DFT results

shorted MIM structure with rhodium-terminated RhAl(001) plates and a (001)-oriented P4mm BaTiO<sub>3</sub> insulator, t<sub>FE</sub> = 17 cation layers, TiO<sub>2</sub>-terminated, RhAl (CsCl type) strained to the FE lattice, sharp interfaces, single domain
functional: RPBE on r2SCAN+rVV10 geometries
remark: the same calculation in r2SCAN+rVV10 missed its lab check; the electrode is strained by up to 5.7%; carriers spilled into the film in r2SCAN+rVV10, so barriers and fields reflect a pinned band edge, not the interface; includes any change in the interface's bonding
ΔΦ<sub>B</sub> for electrons (P away from electrode − P toward electrode): 0.46 eV